Calculated properties

We ran rMS-RPBEl on the (100) surface of AgInSe2 [Pna21] (3.7 Å film) and found that its electron affinity χ is 3.44 eV. We ran r²SCAN on a neutral S vacancy (next to 2 Mn and 1 Ti) in a sheet of TiMn2S6 (27-atom cell) (remark: doubtful) and found that its electron affinity χ is 5.42 eV. We ran LAK on a (001)-oriented surface of cubic tin dioxide (SnO2) [No. 227] (9.0 Å thick film) and found that its electron affinity χ is 4.87 eV. In experiments on SnO2 (P42/mnm), the electron affinity is 4.8 eV. We ran BEEF-vdW on a (11-20)-oriented surface of rhombohedral Ga4InAsSb4 [No. 160] (6.5 Å thick film) and found that its electron affinity χ is 4.66 eV. When a (110)-oriented surface of tetragonal Al2PSb [No. 122] (4.1 Å thick film) is calculated with HSE, the electron affinity χ is 3.51 eV. We ran r²SCAN+D4 on a (100)-oriented surface of orthorhombic sodium lithium iodide (Na4LiI5) [No. 71] (8.9 Å thick film) and found that its electron affinity χ is 1.89 eV. When a (001)-oriented surface of monoclinic thallium zirconium bromide (Tl2ZrBr6) [No. 12] (12.2 Å thick film) is calculated with LDA, the electron affinity χ is 4.23 eV. We ran LDA on the (010) surface of Ga2AlBAs4 [Cm] (9.6 Å film) and found that its electron affinity χ is 4.43 eV. When a (100)-oriented surface of orthorhombic beryllium mercury sulfide (BeHgS2) [No. 33] (6.4 Å thick film) is calculated with HSE, the electron affinity χ is 3.71 eV. When a (111) film of rubidium zirconium bromide (Rb2ZrBr6) (roughly 12 angstroms thick, using the ordered phase's crystallographic axes, outermost rubidium atoms replaced by thallium) is calculated with PBEsol+SOC, the electron affinity χ is 4.14 eV. When a (010)-oriented surface of monoclinic LiPoO2Br [No. 11] (8.2 Å thick film) is calculated with HSE, the electron affinity χ is 3.29 eV. When a (0001)-oriented surface of rhombohedral intermetallic SrCa8Bi6 [No. 148] (14.5 Å thick film) is calculated with HISS+SOC, the electron affinity χ is 2.17 eV. We ran r²SCAN+D3(BJ) on a sheet of monoclinic hafnium titanium selenide (Hf3TiSe8) [No. 10] (number of layers: 1) and found that its electron affinity χ is 5.34 eV. When a sheet of C2N2H5Cl [Cmc21] (3 layers) is calculated with HSE06+D3 (remark: doubtful), the electron affinity χ is 3.45 eV. When a (11-20)-oriented surface of trigonal lithium thallium gallium fluoride (LiTl2GaF6) [No. 164] (5.9 Å thick film) is calculated with HSE, the electron affinity χ is 2.03 eV. We ran GGA-PBEsol on a (100)-oriented surface of tetragonal Pb2OF2 [No. 137] (16.3 Å thick film) and found that its electron affinity χ is 3.37 eV. We ran r²SCAN on a (100)-oriented surface of tetragonal strontium calcium germanide (SrCaGe) [No. 129] (12.2 Å thick film) and found that its electron affinity χ is 2.60 eV. When a sheet of WSTe is calculated with MS0, the electron affinity χ is 3.73 eV. When the (100) surface of KLi2SbSe4 [I-42m] (10.5 Å film) is calculated with HSE, the electron affinity χ is 3.91 eV. We ran EV93 on a (010)-oriented surface of orthorhombic scandium indium nitride (Sc2InN3) [No. 59] (9.1 Å thick film) and found that its electron affinity χ is 2.07 eV. We ran MS0 on a sheet of monoclinic Zr3Hf2S7Se3 [No. 8] (2 monolayers) and found that its electron affinity χ is 5.11 eV. We ran vdW-DF3-opt1 on a (100)-oriented surface of orthorhombic ZnCd4STe4 [No. 44] (4.4 Å thick film) and found that its electron affinity χ is 3.87 eV. When a (11-20)-oriented surface of hexagonal lead sulfide (PbS) [No. 194] (8.1 Å thick film) is calculated with GGA-PBEsol, the electron affinity χ is 3.62 eV. When PbS (Fm-3m) is measured, the electron affinity is 4.6 eV (300 K). We ran r²SCAN+D3(BJ)-ATM on a sheet of monoclinic Ga4SeS3 [No. 12] (number of layers: 1) and found that its electron affinity χ is 3.52 eV.